Calculations on a Ga atom (bonded to 4 O; 3.24 Å from the defect) at an O vacancy holding two H (charge 0; as two H on metals; the missing O was bonded to 1 In, 1 Ga and 1 Zn; nearest metals Ga at 1.7 Å, Zn at 1.8 Å, In at 2.7 Å, Zn at 2.8 Å and In at 3.5 Å) in InGaZnO4 (amorphous, low density, 5.24 g/cm³) with HSE06 on r²SCAN geometries (remark: such values missed their lab check; a learned potential made the glass; the sign means little, as η is near 1) yield a ⁷¹Ga C_Q of -12.2 MHz.